Relaxed structures from a DFT study of Al at the coincidence interface of Rh(111) with Ti(0001)

They can include metastable forms and reference structures, such as a clean host or a free molecule. Learned potentials proposed many of the starting structures, and made any amorphous part.

A periodic cell (AlRh95Ti52), relaxed in r2SCAN with the first 29 atoms held:
148
Lattice="10.749 0 0 -5.3745 9.3089 0 -5.3745 3.103 22.1486" pbc="T T T"
Ti -4.969 7.659 18.939
Ti -3.785 2.795 19.011
Ti -0.864 3.446 18.991
Ti 2.001 4.011 18.991
Ti 4.849 4.749 19.002
Ti -2.893 5.594 19.023
Ti 0.08 6.21 18.991
Ti 2.954 6.893 19.023
Ti -1.983 8.308 19.002
Ti 0.976 9.065 19.011
Ti -7.024 9.92 19.002
Ti -4.219 10.489 19.023
Ti -1.349 11.116 19.011
Rh 0.406 4.556 21.026
Rh -6.277 6.887 21.047
Rh -3.647 6.912 21.047
Rh -4.983 9.177 21.047
Rh -2.258 4.454 21.055
Rh -4.87 4.568 21.092
Rh 3.139 4.638 21.051
Rh -1.033 6.882 21.051
Rh 1.65 6.914 21.055
Rh -7.695 9.118 21.092
Rh -2.342 9.29 21.092
Rh -6.264 11.456 21.051
Rh -3.549 11.609 21.055
Rh 0.303 9.237 21.178
Rh -8.971 11.435 21.178
Rh -0.864 11.614 21.178
Rh 1.776 0.649 1.222
Rh 4.454 0.665 1.191
Rh 7.121 0.702 1.191
Rh 9.812 0.715 1.226
Rh 0.416 3.008 1.196
Rh 3.093 2.981 1.19
Rh 5.757 2.996 1.193
Rh 8.441 3.017 1.191
Rh -0.95 5.321 1.19
Rh 1.742 5.345 1.19
Rh 4.398 5.318 1.223
Rh 7.083 5.321 1.22
Rh -2.255 7.632 1.221
Rh 0.424 7.672 1.195
Rh 3.1 7.696 1.218
Rh 5.777 7.657 1.259
Rh -0.939 2.244 3.392
Rh 1.749 2.224 3.394
Rh 4.43 2.218 3.39
Rh 7.116 2.235 3.39
Rh 0.403 4.548 3.379
Rh 3.075 4.549 3.394
Rh 5.761 4.548 3.397
Rh -2.286 4.556 3.396
Rh -3.623 6.873 3.406
Rh -0.925 6.874 3.391
Rh 1.745 6.887 3.394
Rh 4.421 6.884 3.407
Rh -4.966 9.217 3.405
Rh -2.277 9.203 3.382
Rh 0.411 9.208 3.386
Rh 3.097 9.232 3.381
Rh 5.776 1.449 5.579
Rh 8.469 1.449 5.573
Rh 0.418 1.46 5.583
Rh 3.102 1.454 5.578
Rh -0.932 3.775 5.581
Rh 1.743 3.79 5.581
Rh 4.426 3.78 5.582
Rh 7.122 3.764 5.584
Rh -2.281 6.091 5.58
Rh 0.392 6.117 5.593
Rh 3.069 6.119 5.581
Rh 5.77 6.102 5.572
Rh -3.614 8.435 5.566
Rh -0.935 8.427 5.584
Rh 1.727 8.44 5.582
Rh 4.424 8.447 5.566
Rh -4.978 7.657 7.716
Rh 3.049 7.68 7.748
Rh -6.289 9.994 7.75
Rh -3.586 9.992 7.748
Rh -2.265 2.993 7.783
Rh 0.42 3.021 7.778
Rh 3.083 3.03 7.786
Rh 5.761 3.002 7.78
Rh -3.634 5.294 7.753
Rh -0.949 5.308 7.78
Rh 1.723 5.353 7.777
Rh 4.399 5.36 7.755
Rh -2.297 7.615 7.753
Al 0.369 7.665 7.805
Rh -0.931 9.969 7.78
Rh 1.756 10.005 7.774
Rh -4.879 9.181 9.928
Rh 5.678 4.542 10.021
Rh -3.711 6.804 9.954
Rh 4.394 6.981 9.951
Rh -2.225 9.123 10.034
Rh 3.114 9.289 10.029
Rh -0.849 2.195 10.058
Rh 1.837 2.222 10.059
Rh 4.454 2.201 10.073
Rh 7.082 2.226 10.074
Rh -2.335 4.473 10.075
Rh 0.398 4.559 10.098
Rh 3.061 4.655 10.072
Rh -1.027 6.803 10.074
Rh 1.678 6.958 10.069
Rh 0.414 9.243 10.072
Ti -2.133 2.216 12.097
Ti 0.742 2.904 12.122
Ti 3.72 3.52 12.096
Ti -4.034 4.359 12.118
Ti -1.183 5.095 12.136
Ti 1.692 5.668 12.133
Ti 4.611 6.319 12.112
Ti -3.205 7.301 12.116
Ti -0.326 7.923 12.098
Ti 2.473 8.508 12.135
Ti -5.527 9.355 12.103
Ti -2.564 10.115 12.119
Ti 0.414 10.754 12.177
Ti -3.729 2.669 14.426
Ti -0.853 3.369 14.383
Ti 2.076 4.045 14.383
Ti 4.95 4.744 14.407
Ti -2.903 5.537 14.381
Ti 0.027 6.247 14.385
Ti 2.928 6.933 14.383
Ti -4.961 7.663 14.352
Ti -2.011 8.389 14.41
Ti 0.852 9.087 14.433
Ti -7.059 9.845 14.411
Ti -4.154 10.498 14.375
Ti -1.254 11.22 14.43
Ti 0.799 2.862 16.737
Ti 3.725 3.572 16.741
Ti -4.126 4.367 16.714
Ti -1.251 5.063 16.738
Ti 1.678 5.739 16.738
Ti -6.196 6.437 16.692
Ti -3.292 7.202 16.691
Ti -0.397 7.92 16.742
Ti 2.516 8.575 16.713
Ti -5.405 9.336 16.691
Ti -2.538 10.03 16.711
Ti -7.478 11.483 16.741
Ti 0.408 10.762 16.769

A periodic cell (AlRh95Ti52), relaxed in r2SCAN with the first 29 atoms held:
148
Lattice="10.749 0 0 -5.3745 9.3089 0 -5.3745 3.103 22.1486" pbc="T T T"
Ti -4.969 7.659 18.939
Ti -3.785 2.795 19.011
Ti -0.864 3.446 18.991
Ti 2.001 4.011 18.991
Ti 4.849 4.749 19.002
Ti -2.893 5.594 19.023
Ti 0.08 6.21 18.991
Ti 2.954 6.893 19.023
Ti -1.983 8.308 19.002
Ti 0.976 9.065 19.011
Ti -7.024 9.92 19.002
Ti -4.219 10.489 19.023
Ti -1.349 11.116 19.011
Rh 0.406 4.556 21.026
Rh -6.277 6.887 21.047
Rh -3.647 6.912 21.047
Rh -4.983 9.177 21.047
Rh -2.258 4.454 21.055
Rh -4.87 4.568 21.092
Rh 3.139 4.638 21.051
Rh -1.033 6.882 21.051
Rh 1.65 6.914 21.055
Rh -7.695 9.118 21.092
Rh -2.342 9.29 21.092
Rh -6.264 11.456 21.051
Rh -3.549 11.609 21.055
Rh 0.303 9.237 21.178
Rh -8.971 11.435 21.178
Rh -0.864 11.614 21.178
Rh 1.779 0.656 1.219
Rh 4.456 0.668 1.194
Rh 7.123 0.705 1.193
Rh 9.816 0.723 1.224
Rh 0.42 3.006 1.19
Rh 3.094 2.982 1.191
Rh 5.758 2.997 1.193
Rh 8.444 3.019 1.188
Rh -0.946 5.323 1.196
Rh 1.743 5.346 1.191
Rh 4.4 5.318 1.222
Rh 7.085 5.321 1.217
Rh -2.25 7.638 1.221
Rh 0.425 7.677 1.188
Rh 3.098 7.697 1.224
Rh 5.783 7.66 1.26
Rh -0.936 2.241 3.378
Rh 1.75 2.232 3.396
Rh 4.433 2.225 3.391
Rh 7.121 2.242 3.389
Rh -2.281 4.56 3.393
Rh 0.404 4.561 3.395
Rh 3.077 4.553 3.395
Rh 5.767 4.553 3.398
Rh -3.629 6.881 3.389
Rh -0.924 6.876 3.391
Rh 1.757 6.895 3.379
Rh 4.427 6.89 3.403
Rh -4.963 9.222 3.402
Rh -2.266 9.203 3.397
Rh 0.415 9.213 3.39
Rh 3.095 9.233 3.395
Rh 0.414 1.468 5.573
Rh 3.104 1.464 5.583
Rh 5.784 1.458 5.582
Rh 8.475 1.462 5.577
Rh -0.936 3.79 5.596
Rh 1.749 3.796 5.587
Rh 4.436 3.792 5.583
Rh 7.127 3.773 5.583
Rh -2.276 6.094 5.579
Rh 0.392 6.108 5.588
Rh 3.076 6.126 5.574
Rh 5.778 6.11 5.564
Rh -3.618 8.433 5.564
Rh -0.938 8.432 5.578
Rh 1.739 8.443 5.577
Rh 4.432 8.449 5.574
Rh -3.631 5.299 7.747
Rh -2.289 7.629 7.747
Rh -4.965 7.66 7.713
Rh -2.263 3.003 7.785
Rh 0.43 3.021 7.776
Rh 3.092 3.037 7.786
Rh 5.773 3.01 7.782
Al -0.945 5.313 7.794
Rh 1.732 5.342 7.778
Rh 4.409 5.363 7.756
Rh 0.38 7.646 7.776
Rh 3.056 7.684 7.751
Rh -6.276 10.011 7.752
Rh -3.589 10.006 7.752
Rh -0.933 9.974 7.781
Rh 1.756 9.999 7.781
Rh -3.689 6.821 9.936
Rh 4.408 6.99 9.95
Rh -4.868 9.194 9.935
Rh 5.685 4.555 10.037
Rh -1.003 6.813 10.047
Rh -2.216 9.135 10.03
Rh 3.129 9.309 10.022
Rh -0.844 2.213 10.074
Rh 1.843 2.233 10.074
Rh 4.46 2.206 10.063
Rh 7.086 2.232 10.082
Rh -2.346 4.488 10.069
Rh 0.408 4.557 10.096
Rh 3.072 4.658 10.072
Rh 1.696 6.959 10.073
Rh 0.423 9.243 10.079
Ti -2.14 2.197 12.107
Ti 0.739 2.897 12.135
Ti 3.712 3.515 12.098
Ti -4.042 4.332 12.13
Ti -1.184 5.091 12.113
Ti 1.684 5.662 12.141
Ti 4.599 6.311 12.117
Ti -3.225 7.291 12.114
Ti -0.357 7.921 12.101
Ti 2.46 8.491 12.114
Ti -5.535 9.347 12.107
Ti -2.578 10.108 12.116
Ti 0.406 10.742 12.181
Ti -3.738 2.66 14.433
Ti -0.862 3.368 14.384
Ti 2.073 4.041 14.387
Ti 4.943 4.74 14.41
Ti -2.904 5.53 14.378
Ti 0.013 6.238 14.381
Ti 2.92 6.932 14.383
Ti -4.967 7.655 14.355
Ti -2.02 8.386 14.406
Ti 0.85 9.073 14.429
Ti -7.072 9.833 14.408
Ti -4.163 10.492 14.378
Ti -1.263 11.213 14.426
Ti 0.794 2.861 16.737
Ti 3.725 3.567 16.742
Ti -4.127 4.368 16.714
Ti -1.254 5.06 16.738
Ti 1.675 5.738 16.738
Ti -6.201 6.435 16.693
Ti -3.294 7.199 16.69
Ti -0.399 7.917 16.743
Ti 2.513 8.574 16.713
Ti -5.41 9.334 16.692
Ti -2.541 10.029 16.71
Ti -7.48 11.48 16.742
Ti 0.404 10.758 16.77

A periodic cell (AlRh95Ti52), relaxed in r2SCAN with the first 29 atoms held:
148
Lattice="10.749 0 0 -5.3745 9.3089 0 -5.3745 3.103 22.1486" pbc="T T T"
Ti -4.969 7.659 18.939
Ti -3.785 2.795 19.011
Ti -0.864 3.446 18.991
Ti 2.001 4.011 18.991
Ti 4.849 4.749 19.002
Ti -2.893 5.594 19.023
Ti 0.08 6.21 18.991
Ti 2.954 6.893 19.023
Ti -1.983 8.308 19.002
Ti 0.976 9.065 19.011
Ti -7.024 9.92 19.002
Ti -4.219 10.489 19.023
Ti -1.349 11.116 19.011
Rh 0.406 4.556 21.026
Rh -6.277 6.887 21.047
Rh -3.647 6.912 21.047
Rh -4.983 9.177 21.047
Rh -2.258 4.454 21.055
Rh -4.87 4.568 21.092
Rh 3.139 4.638 21.051
Rh -1.033 6.882 21.051
Rh 1.65 6.914 21.055
Rh -7.695 9.118 21.092
Rh -2.342 9.29 21.092
Rh -6.264 11.456 21.051
Rh -3.549 11.609 21.055
Rh 0.303 9.237 21.178
Rh -8.971 11.435 21.178
Rh -0.864 11.614 21.178
Rh 1.777 0.649 1.217
Rh 4.455 0.663 1.196
Rh 7.124 0.698 1.192
Rh 9.816 0.713 1.223
Rh 0.421 3.001 1.196
Rh 3.094 2.979 1.187
Rh 5.758 2.994 1.19
Rh 8.443 3.013 1.195
Rh -0.946 5.322 1.196
Rh 1.745 5.345 1.192
Rh 4.4 5.318 1.222
Rh 7.084 5.321 1.219
Rh -2.253 7.635 1.22
Rh 0.427 7.671 1.189
Rh 3.102 7.696 1.22
Rh 5.779 7.659 1.258
Rh -0.938 2.242 3.392
Rh 1.745 2.227 3.381
Rh 4.433 2.216 3.384
Rh 7.124 2.238 3.374
Rh 3.079 4.545 3.391
Rh 5.764 4.545 3.396
Rh -2.285 4.554 3.394
Rh 0.405 4.553 3.394
Rh -3.62 6.874 3.405
Rh -0.925 6.864 3.377
Rh 1.748 6.886 3.396
Rh 4.427 6.883 3.404
Rh -4.96 9.216 3.406
Rh -2.265 9.199 3.394
Rh 0.412 9.209 3.389
Rh 3.092 9.225 3.397
Rh 5.772 1.449 5.583
Rh 0.426 1.46 5.575
Rh 3.11 1.453 5.58
Rh 8.466 1.453 5.574
Rh -0.935 3.769 5.589
Rh 1.75 3.781 5.578
Rh 4.433 3.776 5.576
Rh 7.123 3.757 5.578
Rh -2.278 6.091 5.572
Rh 0.39 6.108 5.582
Rh 3.075 6.112 5.577
Rh 5.777 6.096 5.569
Rh -3.61 8.432 5.571
Rh -0.939 8.44 5.587
Rh 1.731 8.443 5.583
Rh 4.433 8.444 5.57
Rh 4.413 5.35 7.748
Rh -4.963 7.655 7.712
Rh 3.062 7.681 7.746
Rh -3.575 9.991 7.75
Rh -2.268 2.983 7.778
Rh 0.433 3.007 7.776
Rh 3.092 3.03 7.777
Rh 5.765 3.002 7.775
Rh -3.627 5.289 7.751
Rh -0.941 5.31 7.777
Rh 1.731 5.34 7.779
Rh -2.293 7.609 7.752
Rh 0.386 7.645 7.781
Rh -6.272 9.994 7.753
Al -0.922 9.973 7.793
Rh 1.755 9.988 7.78
Rh 4.412 6.967 9.923
Rh -4.864 9.168 9.948
Rh 5.676 4.534 10.027
Rh -3.698 6.796 9.953
Rh -2.223 9.124 10.039
Rh 3.138 9.288 10.028
Rh -0.837 2.189 10.056
Rh 1.844 2.214 10.062
Rh 4.444 2.191 10.064
Rh 7.074 2.21 10.075
Rh -2.327 4.465 10.059
Rh 0.406 4.553 10.082
Rh 3.071 4.644 10.065
Rh -1.007 6.818 10.069
Rh 1.713 6.959 10.068
Rh 0.434 9.226 10.092
Ti -2.144 2.229 12.084
Ti 0.74 2.911 12.119
Ti 3.719 3.53 12.1
Ti -4.037 4.38 12.113
Ti -1.194 5.11 12.119
Ti 1.672 5.672 12.123
Ti 4.589 6.333 12.105
Ti -3.221 7.319 12.114
Ti -0.358 7.935 12.122
Ti 2.441 8.519 12.124
Ti -5.541 9.373 12.107
Ti -2.573 10.122 12.131
Ti 0.402 10.764 12.188
Ti -3.735 2.683 14.426
Ti -0.864 3.378 14.375
Ti 2.069 4.056 14.379
Ti 4.943 4.753 14.405
Ti -2.906 5.551 14.376
Ti 0.016 6.246 14.386
Ti 2.913 6.947 14.375
Ti -4.969 7.668 14.351
Ti -2.027 8.398 14.417
Ti 0.847 9.093 14.437
Ti -7.08 9.853 14.405
Ti -4.165 10.511 14.378
Ti -1.266 11.229 14.435
Ti 0.793 2.868 16.735
Ti 3.721 3.576 16.741
Ti -4.13 4.372 16.71
Ti -1.256 5.064 16.737
Ti 1.675 5.744 16.736
Ti -6.202 6.442 16.69
Ti -3.299 7.205 16.691
Ti -0.401 7.922 16.745
Ti 2.513 8.579 16.713
Ti -5.412 9.34 16.689
Ti -2.543 10.036 16.714
Ti -7.481 11.486 16.739
Ti 0.404 10.768 16.77

A periodic cell (AlRh95Ti52), relaxed in r2SCAN with the first 29 atoms held:
148
Lattice="10.749 0 0 -5.3745 9.3089 0 -5.3745 3.103 22.1486" pbc="T T T"
Ti -4.969 7.659 18.939
Ti -3.785 2.795 19.011
Ti -0.864 3.446 18.991
Ti 2.001 4.011 18.991
Ti 4.849 4.749 19.002
Ti -2.893 5.594 19.023
Ti 0.08 6.21 18.991
Ti 2.954 6.893 19.023
Ti -1.983 8.308 19.002
Ti 0.976 9.065 19.011
Ti -7.024 9.92 19.002
Ti -4.219 10.489 19.023
Ti -1.349 11.116 19.011
Rh 0.406 4.556 21.026
Rh -6.277 6.887 21.047
Rh -3.647 6.912 21.047
Rh -4.983 9.177 21.047
Rh -2.258 4.454 21.055
Rh -4.87 4.568 21.092
Rh 3.139 4.638 21.051
Rh -1.033 6.882 21.051
Rh 1.65 6.914 21.055
Rh -7.695 9.118 21.092
Rh -2.342 9.29 21.092
Rh -6.264 11.456 21.051
Rh -3.549 11.609 21.055
Rh 0.303 9.237 21.178
Rh -8.971 11.435 21.178
Rh -0.864 11.614 21.178
Rh 1.773 0.652 1.217
Rh 4.449 0.664 1.19
Rh 7.118 0.697 1.198
Rh 9.813 0.713 1.226
Rh 0.415 3.005 1.192
Rh 3.088 2.98 1.19
Rh 5.751 2.995 1.192
Rh 8.439 3.019 1.193
Rh -0.949 5.32 1.191
Rh 1.739 5.344 1.192
Rh 4.394 5.317 1.222
Rh 7.079 5.321 1.217
Rh -2.257 7.633 1.226
Rh 0.421 7.669 1.19
Rh 3.096 7.694 1.221
Rh 5.775 7.657 1.257
Rh -0.945 2.245 3.392
Rh 1.744 2.224 3.394
Rh 4.425 2.217 3.388
Rh 7.111 2.236 3.388
Rh -2.294 4.546 3.378
Rh 3.071 4.547 3.393
Rh 5.759 4.548 3.397
Rh 0.396 4.557 3.396
Rh -3.626 6.873 3.404
Rh -0.936 6.873 3.394
Rh 1.739 6.885 3.397
Rh 4.422 6.883 3.407
Rh -4.978 9.222 3.389
Rh -2.275 9.197 3.393
Rh 0.413 9.213 3.374
Rh 3.086 9.226 3.396
Rh 5.771 1.448 5.573
Rh 0.408 1.452 5.572
Rh 3.095 1.456 5.578
Rh 8.46 1.452 5.582
Rh -0.949 3.775 5.582
Rh 1.74 3.785 5.587
Rh 4.427 3.78 5.581
Rh 7.119 3.768 5.58
Rh -2.293 6.102 5.593
Rh 0.382 6.108 5.589
Rh 3.069 6.119 5.58
Rh 5.769 6.098 5.572
Rh -3.623 8.428 5.569
Rh -0.956 8.43 5.582
Rh 1.722 8.445 5.577
Rh 4.428 8.444 5.564
Rh -4.978 7.648 7.717
Rh 3.047 7.684 7.746
Rh -6.283 9.99 7.747
Rh -3.602 9.996 7.745
Rh -2.272 2.995 7.78
Rh 0.415 3.013 7.78
Rh 3.082 3.023 7.782
Rh 5.758 3 7.782
Rh -3.643 5.286 7.756
Rh -0.948 5.308 7.78
Rh 1.714 5.346 7.781
Rh 4.401 5.353 7.753
Al -2.308 7.626 7.756
Rh 0.362 7.641 7.781
Rh -0.946 9.977 7.771
Rh 1.735 9.99 7.778
Rh 4.375 6.971 9.942
Rh -4.89 9.167 9.935
Rh 5.657 4.524 10.037
Rh -3.734 6.787 9.958
Rh -2.26 9.101 9.999
Rh 3.113 9.296 10.017
Rh -0.849 2.19 10.053
Rh 1.828 2.209 10.065
Rh 4.435 2.186 10.076
Rh 7.07 2.217 10.066
Rh -2.336 4.469 10.08
Rh 0.397 4.549 10.101
Rh 3.054 4.639 10.054
Rh -1.039 6.803 10.075
Rh 1.681 6.953 10.069
Rh 0.386 9.228 10.078
Ti -2.123 2.222 12.091
Ti 0.758 2.904 12.127
Ti 3.728 3.524 12.101
Ti -4.014 4.37 12.113
Ti -1.167 5.099 12.139
Ti 1.702 5.668 12.127
Ti 4.636 6.327 12.104
Ti -3.168 7.313 12.104
Ti -0.319 7.93 12.111
Ti 2.483 8.502 12.114
Ti -5.507 9.37 12.112
Ti -2.528 10.121 12.108
Ti 0.438 10.772 12.18
Ti -3.712 2.684 14.428
Ti -0.84 3.368 14.384
Ti 2.084 4.055 14.384
Ti 4.963 4.749 14.405
Ti -2.889 5.549 14.38
Ti 0.042 6.251 14.386
Ti 2.939 6.941 14.374
Ti -4.947 7.658 14.353
Ti -2.008 8.402 14.403
Ti 0.871 9.094 14.432
Ti -7.058 9.851 14.405
Ti -4.129 10.504 14.374
Ti -1.242 11.218 14.427
Ti 0.804 2.864 16.737
Ti 3.73 3.572 16.741
Ti -4.121 4.373 16.712
Ti -1.246 5.063 16.737
Ti 1.685 5.743 16.737
Ti -6.193 6.439 16.689
Ti -3.288 7.206 16.692
Ti -0.394 7.925 16.742
Ti 2.522 8.575 16.71
Ti -5.401 9.338 16.686
Ti -2.532 10.033 16.715
Ti -7.473 11.484 16.741
Ti 0.414 10.765 16.769

A periodic cell (AlRh95Ti52), relaxed in r2SCAN with the first 29 atoms held:
148
Lattice="10.749 0 0 -5.3745 9.3089 0 -5.3745 3.103 22.1486" pbc="T T T"
Ti -4.969 7.659 18.939
Ti -3.785 2.795 19.011
Ti -0.864 3.446 18.991
Ti 2.001 4.011 18.991
Ti 4.849 4.749 19.002
Ti -2.893 5.594 19.023
Ti 0.08 6.21 18.991
Ti 2.954 6.893 19.023
Ti -1.983 8.308 19.002
Ti 0.976 9.065 19.011
Ti -7.024 9.92 19.002
Ti -4.219 10.489 19.023
Ti -1.349 11.116 19.011
Rh 0.406 4.556 21.026
Rh -6.277 6.887 21.047
Rh -3.647 6.912 21.047
Rh -4.983 9.177 21.047
Rh -2.258 4.454 21.055
Rh -4.87 4.568 21.092
Rh 3.139 4.638 21.051
Rh -1.033 6.882 21.051
Rh 1.65 6.914 21.055
Rh -7.695 9.118 21.092
Rh -2.342 9.29 21.092
Rh -6.264 11.456 21.051
Rh -3.549 11.609 21.055
Rh 0.303 9.237 21.178
Rh -8.971 11.435 21.178
Rh -0.864 11.614 21.178
Rh 1.78 0.653 1.222
Rh 4.458 0.664 1.191
Rh 7.129 0.699 1.194
Rh 9.821 0.717 1.22
Rh 0.423 3.007 1.19
Rh 3.096 2.982 1.187
Rh 5.761 2.993 1.195
Rh 8.453 3.015 1.197
Rh -0.941 5.324 1.193
Rh 1.746 5.346 1.193
Rh 4.4 5.321 1.222
Rh 7.09 5.326 1.222
Rh -2.247 7.636 1.222
Rh 0.43 7.673 1.191
Rh 3.103 7.698 1.22
Rh 5.781 7.662 1.256
Rh 1.757 2.225 3.394
Rh 4.444 2.227 3.372
Rh 7.123 2.237 3.389
Rh -0.939 2.251 3.378
Rh 3.082 4.548 3.394
Rh -2.281 4.558 3.394
Rh 0.41 4.556 3.396
Rh 5.768 4.551 3.394
Rh -3.617 6.867 3.389
Rh -0.922 6.879 3.395
Rh 1.755 6.888 3.396
Rh 4.433 6.888 3.406
Rh -4.955 9.221 3.402
Rh -2.264 9.204 3.397
Rh 0.417 9.213 3.39
Rh 3.101 9.229 3.398
Rh 0.428 1.46 5.579
Rh 3.101 1.458 5.591
Rh 5.779 1.458 5.577
Rh 8.481 1.458 5.575
Rh -0.931 3.77 5.58
Rh 1.758 3.786 5.585
Rh 4.44 3.78 5.575
Rh 7.128 3.765 5.584
Rh -2.282 6.095 5.573
Rh 0.399 6.107 5.588
Rh 3.087 6.119 5.579
Rh 5.786 6.106 5.564
Rh -3.611 8.444 5.574
Rh -0.936 8.437 5.582
Rh 1.742 8.449 5.585
Rh 4.443 8.448 5.57
Rh -3.624 5.299 7.746
Rh -4.958 7.655 7.71
Rh -2.244 2.991 7.778
Rh 0.438 3.019 7.779
Rh 3.101 3.044 7.778
Rh 5.767 3.004 7.778
Rh -0.929 5.309 7.781
Rh 1.743 5.344 7.78
Rh 4.421 5.364 7.753
Rh -2.277 7.622 7.754
Rh 0.393 7.651 7.781
Rh 3.078 7.687 7.751
Rh -6.256 9.996 7.75
Al -3.563 10.008 7.754
Rh -0.929 9.975 7.782
Rh 1.772 10.003 7.781
Rh -3.673 6.819 9.942
Rh -4.813 9.209 9.928
Rh 5.697 4.554 10.018
Rh 4.432 7.002 9.951
Rh -2.181 9.122 10.036
Rh 3.152 9.305 10.034
Rh -0.819 2.196 10.066
Rh 1.855 2.24 10.066
Rh 4.465 2.201 10.082
Rh 7.1 2.225 10.062
Rh -2.314 4.476 10.06
Rh 0.422 4.556 10.099
Rh 3.087 4.67 10.066
Rh -0.989 6.81 10.066
Rh 1.723 6.965 10.06
Rh 0.449 9.24 10.072
Ti -2.145 2.212 12.093
Ti 0.722 2.899 12.135
Ti 3.694 3.517 12.098
Ti -4.047 4.35 12.114
Ti -1.202 5.097 12.128
Ti 1.66 5.665 12.129
Ti 4.576 6.306 12.11
Ti -3.237 7.293 12.122
Ti -0.365 7.937 12.1
Ti 2.45 8.499 12.118
Ti -5.557 9.335 12.095
Ti -2.611 10.109 12.107
Ti 0.396 10.761 12.176
Ti -4.987 7.663 14.349
Ti -3.748 2.668 14.426
Ti -0.876 3.372 14.385
Ti 2.057 4.046 14.382
Ti 4.935 4.738 14.406
Ti -2.924 5.532 14.382
Ti 0.002 6.247 14.384
Ti 2.905 6.931 14.378
Ti -2.03 8.391 14.407
Ti 0.838 9.081 14.428
Ti -7.083 9.84 14.406
Ti -4.179 10.491 14.369
Ti -1.281 11.213 14.427
Ti 0.79 2.859 16.736
Ti 3.717 3.57 16.74
Ti -4.134 4.366 16.712
Ti -1.26 5.063 16.738
Ti 1.668 5.738 16.737
Ti -6.205 6.437 16.689
Ti -3.303 7.202 16.689
Ti -0.405 7.92 16.741
Ti 2.507 8.574 16.711
Ti -5.417 9.336 16.693
Ti -2.549 10.03 16.71
Ti -7.488 11.482 16.741
Ti 0.398 10.759 16.767

A periodic cell (AlRh95Ti52), relaxed in r2SCAN with the first 29 atoms held:
148
Lattice="10.749 0 0 -5.3745 9.3089 0 -5.3745 3.103 22.1486" pbc="T T T"
Ti -4.969 7.659 18.939
Ti -3.785 2.795 19.011
Ti -0.864 3.446 18.991
Ti 2.001 4.011 18.991
Ti 4.849 4.749 19.002
Ti -2.893 5.594 19.023
Ti 0.08 6.21 18.991
Ti 2.954 6.893 19.023
Ti -1.983 8.308 19.002
Ti 0.976 9.065 19.011
Ti -7.024 9.92 19.002
Ti -4.219 10.489 19.023
Ti -1.349 11.116 19.011
Rh 0.406 4.556 21.026
Rh -6.277 6.887 21.047
Rh -3.647 6.912 21.047
Rh -4.983 9.177 21.047
Rh -2.258 4.454 21.055
Rh -4.87 4.568 21.092
Rh 3.139 4.638 21.051
Rh -1.033 6.882 21.051
Rh 1.65 6.914 21.055
Rh -7.695 9.118 21.092
Rh -2.342 9.29 21.092
Rh -6.264 11.456 21.051
Rh -3.549 11.609 21.055
Rh 0.303 9.237 21.178
Rh -8.971 11.435 21.178
Rh -0.864 11.614 21.178
Rh 1.774 0.653 1.218
Rh 4.452 0.663 1.194
Rh 7.128 0.7 1.195
Rh 9.818 0.719 1.22
Rh 0.417 3.006 1.192
Rh 3.091 2.981 1.19
Rh 5.759 2.999 1.195
Rh 8.447 3.018 1.191
Rh -0.945 5.321 1.193
Rh 1.742 5.344 1.193
Rh 4.397 5.319 1.22
Rh 7.087 5.323 1.218
Rh -2.251 7.633 1.221
Rh 0.426 7.67 1.191
Rh 3.101 7.696 1.217
Rh 5.78 7.661 1.26
Rh -0.938 2.243 3.394
Rh 1.75 2.224 3.395
Rh 4.431 2.22 3.387
Rh 7.118 2.238 3.387
Rh 3.08 4.55 3.393
Rh 5.763 4.541 3.379
Rh -2.287 4.558 3.396
Rh 0.405 4.557 3.395
Rh -3.625 6.877 3.404
Rh -0.927 6.876 3.394
Rh 1.752 6.887 3.395
Rh 4.429 6.887 3.403
Rh -4.964 9.216 3.403
Rh -2.26 9.205 3.379
Rh 0.415 9.212 3.387
Rh 3.087 9.233 3.38
Rh 8.469 1.447 5.575
Rh 0.419 1.459 5.577
Rh 3.106 1.458 5.576
Rh 5.779 1.454 5.58
Rh -0.937 3.771 5.588
Rh 1.755 3.789 5.587
Rh 4.439 3.788 5.575
Rh 7.118 3.767 5.576
Rh -2.285 6.094 5.577
Rh 0.395 6.111 5.587
Rh 3.081 6.119 5.577
Rh 5.776 6.108 5.577
Rh -3.624 8.434 5.577
Rh -0.946 8.437 5.575
Rh 1.739 8.447 5.575
Rh 4.436 8.439 5.577
Rh -3.619 5.284 7.746
Rh 4.412 5.359 7.745
Rh -2.292 7.622 7.744
Al -4.97 7.661 7.694
Rh 3.048 7.68 7.746
Rh -6.279 9.996 7.745
Rh -3.588 10.015 7.746
Rh -2.26 2.991 7.784
Rh 0.428 3.012 7.781
Rh 3.095 3.032 7.784
Rh 5.767 3.011 7.777
Rh -0.943 5.31 7.781
Rh 1.732 5.348 7.78
Rh 0.381 7.647 7.783
Rh -0.939 9.972 7.776
Rh 1.76 9.995 7.778
Rh -3.707 6.826 9.911
Rh 4.423 6.984 9.916
Rh -4.878 9.173 9.915
Rh 5.69 4.557 10.03
Rh -2.238 9.134 10.03
Rh 3.136 9.291 10.03
Rh -0.838 2.199 10.067
Rh 1.842 2.233 10.077
Rh 4.458 2.206 10.064
Rh 7.091 2.223 10.065
Rh -2.326 4.476 10.08
Rh 0.405 4.557 10.085
Rh 3.07 4.66 10.066
Rh -1.017 6.814 10.067
Rh 1.698 6.963 10.078
Rh 0.414 9.242 10.064
Ti -2.138 2.218 12.096
Ti 0.737 2.899 12.131
Ti 3.706 3.518 12.095
Ti -4.048 4.353 12.125
Ti -1.19 5.096 12.132
Ti 1.676 5.665 12.13
Ti 4.586 6.317 12.098
Ti -3.208 7.29 12.097
Ti -0.343 7.927 12.097
Ti 2.461 8.51 12.125
Ti -5.529 9.362 12.098
Ti -2.565 10.107 12.126
Ti 0.41 10.759 12.173
Ti -4.966 7.656 14.337
Ti -3.734 2.668 14.429
Ti -0.862 3.369 14.384
Ti 2.07 4.046 14.382
Ti 4.937 4.747 14.406
Ti -2.911 5.539 14.377
Ti 0.02 6.247 14.383
Ti 2.922 6.937 14.377
Ti -2.023 8.379 14.407
Ti 0.844 9.086 14.429
Ti -7.066 9.845 14.406
Ti -4.161 10.494 14.377
Ti -1.26 11.219 14.428
Ti 0.795 2.861 16.736
Ti 3.722 3.571 16.74
Ti -4.13 4.368 16.711
Ti -1.255 5.064 16.737
Ti 1.677 5.739 16.736
Ti -6.198 6.441 16.69
Ti -3.301 7.202 16.69
Ti -0.4 7.919 16.741
Ti 2.511 8.577 16.709
Ti -5.408 9.331 16.69
Ti -2.539 10.031 16.709
Ti -7.48 11.483 16.741
Ti 0.405 10.762 16.769
